First-principles data

* Cu (Fm-3m), C-P pair (interstitial C and P on Cu's site), 108-site supercell, 3.37 Å apart, sharing 3 host neighbours, C beside 6 Cu: PBEsol on rescaled r2SCAN geometries (remark: not checked against measurements) E_b (positive if bound) -0.094 eV
* model SiOCH: methylated a-SiO2, 2.8 Si-CH3 nm⁻², 1.4 OH nm⁻², reaction C4H10O3P* + H2O → BuPO3H2 + OH* at a full inhibitor layer of butylphosphonic acid (bound by BuPO3H2 + OH* → PC4H10O3* + H2O; 0.7 per nm²), supercell area of 1.45 nm²: optB88-vdW//r2SCAN+rVV10 (remark: r2SCAN+rVV10 missed its lab check on layers' densities and losses; one patch of a glass that a learned potential made; the products lie above the transition state; the saddle covers only an earlier part of the step; the slab may have a lower form) activation barrier from the adsorbed state 0.66 eV, transition-state energy relative to the separated reactants 0.16 eV
* gas-phase reaction [Ga(CF3)3]2 → 2 Ga(CF3)3: a collision-limit estimate on r2SCAN-D4//PBE0-D3(BJ) (remark: not checked against measurements; the dimer is a loose pair) upper limit of log10 k∞ (k∞ in s⁻¹) at 200 °C 9.8, upper limit of log10 k∞ (k∞ in s⁻¹) at 300 °C 11.5, upper limit of log10 k∞ (k∞ in s⁻¹) at 400 °C 12.8
* amorphous InGaZnO4 with 6.9×10¹⁴ OH/cm², reaction O-TaCl4* + H2O → O-TaCl3(OH)* + HCl (co-reactant's ligand exchange; following O-H* + TaCl5 → O-TaCl4* + HCl; the grafted Ta is bonded to one O and one OH of the surface), surface supercell of 1.16 nm²: r2SCAN+rVV10 (remark: not checked against measurements; one patch of a glass that a learned potential made; other bonds change too) adsorption energy before reaction (negative if bound) -1.21 eV
* Si28B24N54C8H10 model of amorphous SiBCN with 8 at.% hydrogen, one NH3 molecule, energetically preferred site in one glass model, centered 1.88 Å from the nearest atom of the unperturbed network, closest approach N–B at 1.57 Å: r2SCAN+rVV10 (remark: not checked against measurements; the glass is a bond-switching model; for the intact gas, which may also react with the glass) insertion energy (from the gas phase, negative when bound) -1.22 eV, solution-energy zero-point correction ΔE_ZPE 0.18 eV
* AlN(0001) surface terminated by NH2 on three quarters of the top Al and by NH3 on the remaining quarter, reaction N-H* + MoCl5 → N-MoCl4* + HCl, supercell area of 1.00 nm²: rev-vdW-DF2//r2SCAN+rVV10 (remark: r2SCAN+rVV10 missed its lab check on barriers; a lower path may exist; a proton moves first, over the path's highest saddle; includes a surface proton's move; other bonds change too; the polar slab has an unscreened field) activation barrier from the adsorbed state 0.62 eV
* HfO2 in the tetragonal P42/nmc structure with Al replacing 6.25% of the cations and F replacing 3.12% of the anions, zero pressure, one Hf30Al2O62F2 SQS: r2SCAN+rVV10 (remark: not checked against measurements) computed energy band gap (counting any defect levels) 4.98 eV
* amorphous mixed oxide of indium, gallium and zinc in the atomic proportions 1:3:2, O atom (neighbours Ga at 1.85 Å (which has 4 O), Ga at 1.86 Å (4 O), In at 2.30 Å (6 O); 2.38 Å from the defect) at an O vacancy (charge 0; the missing O was bonded to 1 In and 3 Ga; nearest metals Ga at 1.4 Å, Ga at 1.5 Å, Ga at 2.4 Å, In at 2.4 Å and Ga at 3.2 Å): HSE06 ΔSCF on r2SCAN geometries (remark: not checked against measurements; a learned potential made the glass) O 1s core-level shift (CLS) from the mean O binding energy in the pristine film 0.67 eV
* amorphous Ta2O5 with 4.7 OH per 100 Å² of surface, reaction O-H* + HfCl4 → O-HfCl3* + HCl, supercell area of 1.27 nm²: ωB97M-V//r2SCAN+rVV10 (remark: r2SCAN+rVV10 missed its lab check on barriers; a lower path may exist; one patch of a glass that a learned potential made; the slab has a lower form) activation barrier from the adsorbed state 0.99 eV, transition-state energy relative to the separated reactants -1.37 eV
* In2O3 (Ia-3) at a substitutional Zr doping level of 1.9×10²¹/cm³ (6.25% of In positions), periodic array of neutral dopants, site beside 6 O, at the undoped r2SCAN lattice, site symmetry 2: DFT (r2SCAN) (remark: not checked against measurements; another form is close in energy, and other methods may prefer it) dopant lattice expansion coefficient β = (Δa/a)/N 1.52 Å3, computed energy gap change attributable purely to doping-induced lattice strain -0.049 eV
* L12 TaIr3 (Pm-3m), (110) top surface, current along [001], single crystal with fully diffuse surfaces: r2SCAN + a Boltzmann size-effect model (remark: not checked against measurements; its bulk resistivity comes from a calculation that missed its lab check) ρ_film (5 nm, 295 K) 18.4 micro-ohm cm, ρ_film (10 nm, 295 K) 13.8 micro-ohm cm, ρ_film (20 nm, 295 K) 11.0 micro-ohm cm
* CuAu-ordered Ga0.5Al0.5As (P-4m2), Na at the Ga position (NaGa), ordered phase of the alloy: hybrid DFT (HSE06) shortest Na–As separation, defect charge 0 2.69 Å, Δr(Na) from the lattice site, q = 0 0.32 Å, shortest Na–As separation, defect charge -1 2.66 Å, Δr(Na) from the lattice site, q = -1 0.20 Å, shortest Na–As separation, defect charge -2 2.63 Å, Δr(Na) from the lattice site, q = -2 0.03 Å